{"formula": "CrN5OP2Si", "sg": "Cm, no. 8", "case": "(010) surface plane", "xc": "DFT-r2SCAN", "surface energy [J/m²]": 2.39}
{"formula": "half-Heusler CoSbTi", "case": "(111) surface plane, nonmagnetic calculation", "xc": "DFT-r2SCAN", "remark": "may be polar", "surface energy [J/m²]": 1.97}